ordered Hf0.25Ti0.75O2 (space group P2/c), P2/c-type order, 50% pairs of dissimilar atoms by HSE03 (remark: doubtful: it includes the strain energy of another functional's geometry) => energy relative to the ordered C222 structure 1.448 meV atom⁻¹
Ga2AlP3 (space group C2221) by GFN1-xTB (tight binding) => energy relative to the ordered C222 structure -1.040 meV atom⁻¹
GaAl2P3 (space group C2221) by GFN1-xTB (tight binding) => energy relative to the ordered C222 structure -0.969 meV atom⁻¹